Simulation summary

clean Ge(001)-(2×1) surface, εxx = εyy = +1.5%, reaction SiHCl3(g) → SiHCl2* + Cl* (dissociative adsorption; the two halves go to facing atoms of two dimer rows) at whichever two nearby dimer atoms give the lowest path (bare Ge and bare Ge), 2.64 nm² supercell by rev-vdW-DF2//r2SCAN+rVV10 (remark: not checked against measurements) → reactant adsorption energy (negative if bound) -0.42 eV, energy of reaction, from isolated reactants to product -1.07 eV, energy of reaction from isolated reactants to product, at the best site identified -1.37 eV
otherwise H-terminated Si(001)-(2×1) with rebonded SB steps, reaction SiHCl(g) → SiHCl* (addition to dangling bonds; the Si atom bridges the two sites) at two neighbouring rebonded atoms at a step's foot (bare Si and bare Si), 4.73 nm² supercell by RPBE//r2SCAN+rVV10 (remark: not checked against measurements; its electronic state is in doubt; one of the step's bonds has already formed) → reactant adsorption energy (negative if bound) -1.64 eV